Task: estimate the HSE06 result for YCuGa5 (P4/mmm).
Answer: wavenumber of the lowest-lying optical phonon at the Brillouin zone centre (negative if imaginary) 71.25 1/cm

Q: What does AM05 give for Sr2AuCu (Fm-3m)?
A: The elastic constant C44 is 19.89 GPa, the ν_VRH is 0.281, the polycrystalline longitudinal sound velocity is 3.015 km/s, the polycrystalline transverse sound velocity is 1.665 km/s and the θD from the mean sound velocity is 185.4 K.

Q: What does PET-OMat-S (machine-learned potential) give for Ga3Al2P2Sb3 (R3m) (+4.5% shear strain between [11-20] and [1-100])?
A: The E_strained − E_unstrained is 5.625 meV per atom and the shear stress component is 1.545 GPa.

Task: estimate the r²SCAN+D3(BJ) result for BiPTe2S (P2/m).
Answer: wavenumber of the lowest-lying optical phonon at the Brillouin zone centre (negative if imaginary) -46.03 1/cm

Q: What does PBEsol give for AuMn2Zn (I-4m2) (remark: not the ground state)?
A: The formation energy per atom is 0.1 eV/atom.

Q: What does PBE0 give for Rb2Ba2BiSb (P-4m2) (with the lattice vectors of K2Ba2BiSb)?
A: The wavenumber of the lowest-lying optical phonon at the Brillouin zone centre (negative if imaginary) is 26.26 1/cm.

Task: estimate the PBEsol result for Ta2NbMo5 (C2/m) (remark: without LO-TO splitting).
Answer: ω_max(Γ) 262 1/cm

Task: estimate the PBEsol result for TiIrMgAl (F-43m).
Answer: formation energy per atom -0.6 eV/atom

Task: estimate the r2SCAN result for LaCu2SnGe (I4mm).
Answer: mass per unit volume 7.638 g/cc, average nearest-neighbor distance ⟨dNN⟩ 2.645 Å, unit cell dimension a 4.341 Å, length of lattice vector c 10.55 Å and avg. NN distance at the Cu site (4 neighbors) 2.522 Å

Task: estimate the PBEsol result for NaCdIrH6 (F-43m) (at 5 GPa).
Answer: cell volume per atom 9 Å3/atom

Task: estimate the TM result for RhZn (Pm-3m) (with the lattice vectors of RhAl).
Answer: computed energy band gap 0.0 eV

Q: What does PET-MAD-S 1.6 (machine-learned potential) give for ordered ZnS0.2Te0.8 (R3m) (strained +2.25% in shear between [11-20] and [0001]) (remark: without LO-TO splitting)?
A: The ω_max(Γ) is 305 1/cm.